First-principles data

formula	space group	functional	result
rhombohedral calcium bismuth oxide (CaBiO3)	R3, rhombohedral	r2SCAN	main Raman peak position 590 1/cm; strongest Raman peak area as % of total spectral area 33; Raman efficiency of the strongest peak 710 ×10⁻⁹ per cm per sr; total Raman efficiency S_tot 2200 ×10⁻⁹ per cm per sr; mean optical dielectric constant 4.69
CdCl2-type cadmium(II) bromide	-	r²SCAN+rVV10	constant-volume specific heat (Cv, 298 K) 0.268 J g⁻¹ K⁻¹